- Sr2Pt2Al (Fdd2): r2SCAN elastic constant (C44) 28.7 GPa, elastic constant (C55) 32.6 GPa, elastic constant (C66) 43.5 GPa